First-principles data

Sr2Ag3In6 (P31m), neutral Sr vacancy, 33-atom cell | r2SCAN+D3(BJ) | density of states N(E) averaged over approximately EF ± 0.4 eV: 0.403 states/eV per atom
Ga2 In1 Ti5 (I4/mcm, tetragonal) | AM05 | density of states N(E) averaged over approximately EF ± 0.4 eV: 1.309 states/eV per atom
Sb4 Ta5 (I4/m, tetragonal), neutral Ta monovacancy (12-fold site), calculated in a cell of 27 atoms | HSE06 | density of states N(E) averaged over approximately EF ± 0.4 eV: 0.382 states/eV per atom
ZrNi2Si2 (I4/mmm), Ga substituting for Si, 5.56% Ga | mTASK | density of states N(E) averaged over approximately EF ± 0.4 eV: 0.524 states/eV per atom
P1 Pt2 Se15 Sn4 Ta2 (P3m1, trigonal), long dopant–dopant distance | mBEEF | density of states N(E) averaged over approximately EF ± 0.4 eV: 0.293 states/eV per atom
La1 Mg1 Ni4 (F-43m, cubic) | LDA | density of states N(E) averaged over approximately EF ± 0.4 eV: 0.896 states/eV per atom
In1 O1 Y2 Zr1 (P4/mmm, tetragonal), neutral antisite Zr on the Y sublattice, calculated in a cell of 30 atoms | r2SCAN | density of states N(E) averaged over approximately EF ± 0.4 eV: 0.682 states/eV per atom
4H-elemental silver, substitutional Sb (site 1 of 2), 1/36 substitution | r2SCAN | density of states N(E) averaged over approximately EF ± 0.4 eV: 0.273 states/eV per atom
rock-salt indium(III) phosphide (Fm-3m, cubic) | WC | density of states N(E) averaged over approximately EF ± 0.4 eV: 0.483 states/eV per atom
La2Ag2O5 (C2/m) | r2SCAN+SOC | density of states N(E) averaged over approximately EF ± 0.4 eV: 0.212 states/eV per atom
hafnium dodecaboride (Fm-3m, cubic) | PBEsol | density of states N(E) averaged over approximately EF ± 0.4 eV: 0.102 states/eV per atom
Ag3 Au12 Cu1 (P4/mmm, tetragonal) | r2SCAN | density of states N(E) averaged over approximately EF ± 0.4 eV: 0.277 states/eV per atom
Au1 Pd2 Sn4 (R-3m, rhombohedral) | r2SCAN | density of states N(E) averaged over approximately EF ± 0.4 eV: 0.337 states/eV per atom
Al2 As1 In1 N2 (Cm, monoclinic) | r2SCAN+SOC | density of states N(E) averaged over approximately EF ± 0.4 eV: 0.047 states/eV per atom
In1 N1 Ti2 (R3m, rhombohedral), neutral B interstitial defect, calculated in a cell of 28 atoms | SOGGA | density of states N(E) averaged over approximately EF ± 0.4 eV: 0.521 states/eV per atom
Al9 Co2 Y3 (Immm, orthorhombic), neutral C interstitial defect, calculated in a cell of 28 atoms | HSE06 | density of states N(E) averaged over approximately EF ± 0.4 eV: 0.261 states/eV per atom
Mo3 S3 Te5 V1 (P1, triclinic), neutral Te monovacancy (site 4 of 5), calculated in a cell of 24 atoms | r2SCAN+rVV10 (remark: doubtful: the average over energy may be far from the value at the Fermi level itself, and can even change the other way) | density of states N(E) averaged over approximately EF ± 0.4 eV: 0.245 states/eV per atom
C2 Hf1 Mo1 N2 Ti2 (C2, monoclinic) | r2SCAN | density of states N(E) averaged over approximately EF ± 0.4 eV: 0.345 states/eV per atom | mixing energy relative to Ti3MoC2N2 and Hf3MoC2N2 in the Imm2 structure: 27.15 meV atom⁻¹
Si8 Ta2 Ti3 Zr3 (Pm, monoclinic), neutral Ti monovacancy (site 3 of 3), calculated in a cell of 32 atoms | r2SCAN+SOC | density of states N(E) averaged over approximately EF ± 0.4 eV: 0.410 states/eV per atom
Ge7 Nb10 (P-31m, trigonal), neutral Nb monovacancy (site 2 of 3), calculated in a cell of 34 atoms | r2SCAN+SOC | density of states N(E) averaged over approximately EF ± 0.4 eV: 0.516 states/eV per atom
Ca1 La1 Se2 (I4_1/amd, tetragonal), S on the Se site, 1/16 substitution | HSE06 | density of states N(E) averaged over approximately EF ± 0.4 eV: 0.308 states/eV per atom
dicobalt boride (I4/mcm, tetragonal), Si on the Co site, 25% Si substitution | PBEsol | density of states N(E) averaged over approximately EF ± 0.4 eV: 0.655 states/eV per atom | spin polarisation in the vicinity of the Fermi level: -14.86 % | total spin moment ms of the cell: 0.510 μ_B | highest spin magnetic moment among all atomic sites: 0.260 μ_B
Au1 Ba1 Mg1 Si2 (F222, orthorhombic) | OFR2 | density of states N(E) averaged over approximately EF ± 0.4 eV: 0.293 states/eV per atom
Al1 Au2 Ti1 (Fm-3m, cubic), Pt on the Au site, 1/16 substitution | r2SCAN | density of states N(E) averaged over approximately EF ± 0.4 eV: 0.534 states/eV per atom